formula  symmetry  case  method  remark  energy difference ΔE with respect to the P3m1 arrangement having 0% dissimilar-atom pairs [meV per atom]
Nb2SSeTe2  P3m1, trigonal  ordered P3m1 structure with 10% unlike-atom pairs  optB88-vdW  doubtful: it includes the strain energy of another functional's geometry  -4.212
WMo2S2Se2Te2  P3m1, trigonal  ordered P3m1 structure with 4% unlike-atom pairs  r2SCAN+rVV10  doubtful: a label or description may not fit the structure that was computed  -1.290